Simulation summary

AbbA/AcB-stacked HfSSe over GaSe (S, Hf and Se planes from the bottom up), stacking sequence read from the bottom up, capital letters denote anions, lattice-matched by strain by HSE06-D3(BJ) on r²SCAN+rVV10 geometries (remark: not checked against measurements; sensitive to the layer spacing, which this method didn't relax) => energy relative to AbbA BaC stacking 96.09 meV per unit cell
a bilayer of ZrSSe (Se-Zr-S from the bottom) on GaSe with its upper layer shifted 5/12 of the cell's long diagonal from AbbA AcB stacking, sites lettered from the bottom, anions in capitals, strained to a common lattice, AbbA BaC is at 1/3 by r²SCAN+rVV10 (remark: not checked against measurements) => energy relative to AbbA BaC stacking 5.43 meV per unit cell, interlayer spacing between the facing atomic planes 3.315 Å, electrostatic potential step (vacuum above minus below) 19.3 mV
antiparallel MgBr₂/GaSe heterobilayer with AbbA CbA stacking (MgBr₂ on top), stacking sequence read from the bottom up, capital letters denote anions, lattice-matched by strain by optB86b-vdW (remark: not checked against measurements; sensitive to the choice of valence shells) => energy relative to AbbA BaC stacking -1.91 meV per unit cell, interlayer spacing between the facing atomic planes 3.252 Å